Computed values

HSE06 run on Sc₂SiS, slab model of the (112̄0) surface, roughly 7 Å in thickness, a {110} face of the cubic parent, outermost scandium substituted with gallium finished: mean density of states in a window of roughly ±0.2 eV centred on E_F = 0.223 states/eV per atom
LDA run on NbMoS₄ (Cm, monoclinic) finished: mean density of states in a window of roughly ±0.2 eV centred on E_F = 0.532 states/eV per atom
r2SCAN run on CaRhP (I41md) finished: mean density of states in a window of roughly ±0.2 eV centred on E_F = 0.432 states/eV per atom
LDA run on NbWS₄ (Cm, monoclinic), nanosheet, layer count 1 finished: mean density of states in a window of roughly ±0.2 eV centred on E_F = 0.456 states/eV per atom
HSE06 run on Sc3Pd7 (C2/m), (100) surface, 14.1 Å film finished: mean density of states in a window of roughly ±0.2 eV centred on E_F = 0.321 states/eV per atom
PBEsol run on MnNi₅ (P6̄2m, hexagonal) finished: mean density of states in a window of roughly ±0.2 eV centred on E_F = 1.432 states/eV per atom, spin polarisation of the electronic states near the Fermi level = -26.30 %, G_VRH = 89.76 GPa, Hill Young's modulus E_H = 234.3 GPa, C11 = 322.7 GPa, C12 = 142.2 GPa
PBEsol run on Ta2NbGa2 (P4/mbm), (100) surface, 10.3 Å film finished: mean density of states in a window of roughly ±0.2 eV centred on E_F = 0.686 states/eV per atom
vdW-DF-C09 run on LiBi (P4/mmm) finished: mean density of states in a window of roughly ±0.2 eV centred on E_F = 0.330 states/eV per atom, average Fermi velocity = 13.52 10⁵ m/s
HSE12 run on Pd3Bi (Pmma), (100) surface, 16.4 Å film finished: mean density of states in a window of roughly ±0.2 eV centred on E_F = 0.349 states/eV per atom
r2SCAN run on Ag4Cu (P4/nmm), (100) surface, 8.6 Å film finished: mean density of states in a window of roughly ±0.2 eV centred on E_F = 0.302 states/eV per atom
PBEsol run on Mg8Pt2Bi3 (Cmmm), (100) surface, 13.4 Å film finished: mean density of states in a window of roughly ±0.2 eV centred on E_F = 0.305 states/eV per atom
HSE06 run on Y₂RhNiAl (Imm2, orthorhombic) finished: mean density of states in a window of roughly ±0.2 eV centred on E_F = 0.581 states/eV per atom
PBEsol run on La₄GeSb, slab model of the (001) surface, slab thickness of about 9 Å, indexed in the ordered cell, Sb atoms nearest the surface replaced with As finished: mean density of states in a window of roughly ±0.2 eV centred on E_F = 1.612 states/eV per atom
PBEsol run on Ba₅Sr₄Mg (P4/mmm, tetragonal) finished: mean density of states in a window of roughly ±0.2 eV centred on E_F = 1.458 states/eV per atom
PBEsol run on VPd (P4/nmm, tetragonal), (0 0 1)-oriented surface, 17.8 Å thick film finished: mean density of states in a window of roughly ±0.2 eV centred on E_F = 1.238 states/eV per atom
HSE06 run on La3Fe2B2N3 (I4/mmm), (100) surface, 7.3 Å film finished: mean density of states in a window of roughly ±0.2 eV centred on E_F = 0.210 states/eV per atom, spin polarisation of the electronic states near the Fermi level = 8.38 %, max. atomic spin moment m_s = 2.929 Bohr magnetons
PBEsol run on Rh₅Pd (P4/mmm, tetragonal), (1 1 0)-oriented surface, 5.7 Å thick film (remark: doubtful) finished: mean density of states in a window of roughly ±0.2 eV centred on E_F = 1.663 states/eV per atom
r2SCAN run on Ti₂VMoC₄ (R3m, rhombohedral), (112̄0)-oriented surface, 6.0 Å thick film finished: mean density of states in a window of roughly ±0.2 eV centred on E_F = 0.479 states/eV per atom
HSE12s run on Sc₆PtSe₂ (P6̄2m, hexagonal), (101̄0)-oriented surface, 19.4 Å thick film finished: mean density of states in a window of roughly ±0.2 eV centred on E_F = 0.807 states/eV per atom
HSE06+D3(BJ) run on TaMoS₃Se (Pmc2₁, orthorhombic), nanosheet, layer count 1 finished: mean density of states in a window of roughly ±0.2 eV centred on E_F = 0.268 states/eV per atom
HSE12s run on IrCo2Ga (F-43m) finished: mean density of states in a window of roughly ±0.2 eV centred on E_F = 0.333 states/eV per atom, spin polarisation of the electronic states near the Fermi level = -22.66 %, max. atomic spin moment m_s = 2.361 Bohr magnetons
r2SCAN run on Fe₂Co₃Pt₄ (C2/m, monoclinic), (0 0 1)-oriented surface, 15.0 Å thick film finished: mean density of states in a window of roughly ±0.2 eV centred on E_F = 0.597 states/eV per atom, spin polarisation of the electronic states near the Fermi level = -51.45 %, max. atomic spin moment m_s = 3.338 Bohr magnetons
HSEsol run on CaLaS₂, slab model of the (110) surface, roughly 12 Å in thickness, a {100} face of the cubic parent, outermost calcium substituted with lead finished: mean density of states in a window of roughly ±0.2 eV centred on E_F = 0.365 states/eV per atom
PBEsol run on Zr₃TaC₂N₂ (R3̄m, rhombohedral), (112̄0)-oriented surface, 4.8 Å thick film finished: mean density of states in a window of roughly ±0.2 eV centred on E_F = 0.505 states/eV per atom
r2SCAN run on BaSrPtSi (R3m), (11-20) surface, 8.5 Å film finished: mean density of states in a window of roughly ±0.2 eV centred on E_F = 0.923 states/eV per atom
HSE06 run on PdSnSe₂ (R3̄m, rhombohedral) finished: mean density of states in a window of roughly ±0.2 eV centred on E_F = 0.510 states/eV per atom, average Fermi velocity = 7.734 10⁵ m/s
r2SCAN run on Ni2CuIn2 (P3m1) finished: mean density of states in a window of roughly ±0.2 eV centred on E_F = 0.563 states/eV per atom
LDA run on Y₃Rh₂NiIn₃ (P6̄2m, hexagonal), (101̄0)-oriented surface, 6.4 Å thick film finished: mean density of states in a window of roughly ±0.2 eV centred on E_F = 0.643 states/eV per atom
r2SCAN run on Pd₂Au₃In₂ (C2/m, monoclinic), (1 0 0)-oriented surface, 8.6 Å thick film (remark: doubtful) finished: mean density of states in a window of roughly ±0.2 eV centred on E_F = 0.388 states/eV per atom
PBEsol run on CrIr₄, slab model of the (110) surface, roughly 8 Å in thickness, a {210} face of the cubic parent, outermost iridium substituted with nickel finished: mean density of states in a window of roughly ±0.2 eV centred on E_F = 1.258 states/eV per atom, spin polarisation of the electronic states near the Fermi level = 14.19 %, max. atomic spin moment m_s = 1.171 Bohr magnetons
MVS run on MnIr2Al4 (R-3m) finished: mean density of states in a window of roughly ±0.2 eV centred on E_F = 0.251 states/eV per atom, spin polarisation of the electronic states near the Fermi level = -30.06 %, max. atomic spin moment m_s = 3.653 Bohr magnetons
HSE06 run on In₂CoNiSb₂, slab model of the (112̄0) surface, roughly 9 Å in thickness, a {110} face of the cubic parent, outermost cobalt substituted with silver finished: mean density of states in a window of roughly ±0.2 eV centred on E_F = 0.265 states/eV per atom